Computed values

Al4PAs3 in Cm, (010) surface, 6.0 Å film
functional: DFT-r2SCAN
theoretical smallest direct gap: 1.474 eV

periclase (MgO), neutral Mg vacancy, supercell of 54 atoms
functional: revTPSS
theoretical largest gap near EF: 5.119 eV
theoretical energy gap between occupied and unoccupied states: 0.000 eV
measured: undoped MgO (magnesia, Fm-3m): band gap = 7.8 eV

MnNiAgGa in P4mm, tetragonal
functional: DFT-PBE
volume per atom: 14.2 Å³/atom

BiSbTe3 in P2/m, monoclinic, nanosheet, 1-layer
functional: MACE-MPA-0 (machine-learned potential)
remark: doubtful: it includes the strain energy of another functional's geometry
formation energy: -0.20 eV per atom

Pb3SSeTe in P3m1, trigonal
functional: HSE06@PBE
theoretical largest gap near EF: 0.887 eV
theoretical energy gap between occupied and unoccupied states: 0.887 eV

brookite (TiO2)
functional: DFT-PBE
theoretical energy gap: 2.31 eV
measured: band gap = 3.2 eV (brookite, approximate)

Nb3VC2N2 in P-6m2, hexagonal, Bi on the Nb site (next to 3 C and 2 N), 16.7% Bi substitution
functional: DFT-PBEsol
electronic density of states near the Fermi level (within about 0.4 eV): 0.500 states/eV per atom

B2 CoTi in Pm-3m, (110) surface, 8.4 Å film
functional: DFT-PBE
mean nearest-neighbor separation: 2.481 Å
separation of the film's two opposite outermost atomic planes: 6.446 Å
minimum nearest-neighbour distance: 2.381 Å